DFT results

Task: estimate the PBEsol+DMFT result for tetragonal Ti2AuAg3 (#99).
Answer: maximum PM-phase persistent d-shell moment 0.575 μ_B, largest equal-time local magnetic moment of any d shell 1.763 μ_B and quasiparticle mass enhancement 1/Z 1.655

Q: What does r2SCAN meta-GGA give for ZrTi2AlB (P4/mmm)?
A: The calculated bandgap energy is 0.0 eV.

Task: estimate the HISS result for rhombohedral SiB (#160).
Answer: calculated bandgap energy 0.0 eV

Task: estimate the HISS result for tetragonal MnGaSn (#107) (+1.5% equibiaxial strain in (001)).
Answer: calculated bandgap energy 0.0 eV